HSE predicts that interstitial O in amorphous In-Ga-Zn oxide (In:Ga:Zn = 5:1:6) (at a site where it rests at charge 0 as a peroxide ion, with O bonded to Zn at 2.00 Å, In at 2.18 Å, and O bonded to Zn at 2.05 Å, In at 2.20 Å, In at 2.34 Å) (remark: a learned potential made the glass; not checked against measurements, and a related check on crystals missed; one site in one model; includes a lasting rearrangement of the glass) has a (0/-2) transition level above the valence band of 1.32 eV.